[rSCAN] Al2GaP3 [Cm] (remark: doubtful: it includes the strain energy of another functional's geometry): ΔE_f = -0.69 eV/atom
[PBE] InGa₂P₃ [R3, rhombohedral], at 3 GPa: average electron effective mass = 0.12 m_0